crystal & space group & case & theory & remark & surface energy [J/m²] \\
\hline
hexagonal Mg$_5$In & P-62m & (10-10) face, thickness t = 9.6 Å & r2SCAN meta-GGA & doubtful: it includes the strain energy of another functional's geometry & 0.79 \\
MoSnSi & P3212 & (0001) surface, 9.3 Å film & MACE-MPA-0 (machine-learned potential) & - & 0.82 \\
AlWCN & P3m1 & (11-20) surface, 7.8 Å film & PET-OMat-S (machine-learned potential) & - & 1.59 \\
monoclinic NiCu$_5$ & C2/m & (100) face, thickness t = 4.1 Å & r2SCAN meta-GGA & - & 1.64 \\
TiVS2 & Pmc21 & (010) surface, 17.4 Å film & PET-MAD-S 1.6 (machine-learned potential) & - & 1.73 \\
SrSi2 & P4332 & (001) surface, 6.5 Å film & PET-OMat-S (machine-learned potential) & - & 0.72 \\
tetragonal PaC$_2$ & I4/mmm & (001) face, thickness t = 12.2 Å & MACE-MPA-0 (machine-learned potential) & - & 1.87 \\
rhombohedral In$_2$Ga$_2$PAs$_3$ & R3m & (11-20) face, thickness t = 4.1 Å & DFT-LDA & - & 0.56 \\